{"compound": "In5GaAs3PSb2", "space_group": "P1, no. 1", "method": "HSE06", "calculated band gap E_g [eV]": 0.33}